ZrTiCr2Ge2 (P-62m) | DFT-r2SCAN | shear modulus: 88 GPa | Young's modulus: 214 GPa